1. amorphous HfO2 with 6.7 OH/nm², reaction O-H* + HfCl4 → O-HfCl3* + HCl at a full inhibitor layer of CF3C2H4SH (bound by CF3C2H4SH + OH* → C3H4SF3* + H2O; 3.3 per nm²), at a gas pressure of 10 Pa, in a 1.19 nm² simulation cell: transition-state theory on rev-vdW-DF2//r2SCAN+rVV10 (remark: not checked against measurements; an unconfirmed saddle; one patch of a glass that a learned potential made; the separated products may be too high; with estimated vibrations) common logarithm of the net per-site reaction rate in s⁻¹ at 150 °C, competition from other reactions ignored 3.4, common logarithm of the net per-site reaction rate in s⁻¹ at 250 °C, competition from other reactions ignored 2.7, common logarithm of the net per-site reaction rate in s⁻¹ at 350 °C, competition from other reactions ignored 2.1